First-principles data

Crystal, Space group, Functional, Result
YPt2In5, Immm, DFT (r2SCAN), yttrium 4d density of states at the Fermi energy per eV per yttrium atom 0.50; platinum 5d density of states at the Fermi energy per eV per platinum atom 0.18; indium 5s density of states at the Fermi energy per eV per indium atom 0.072; indium 5p density of states at the Fermi energy per eV per indium atom 0.26
Pa2ZnSi3, P-6m2, DFT (r2SCAN), unscreened Drude plasma energy 2.75 eV; minimum unscreened plasma energy over polarizations 2.19 eV; lowest bulk plasmon energy 16.42 eV; absorptance averaged over the solar spectrum in the opaque limit 45 %; light transmittance τ_v of a 10 nm layer 25 %; energy width ΔE of the hyperbolic window 0.00 eV